{"compound": "intermetallic SrCoSn2", "space_group": "Cmcm", "method": "r2SCAN", "C44 [GPa]": 29.2, "C55 [GPa]": 58.2, "C66 [GPa]": 27.7}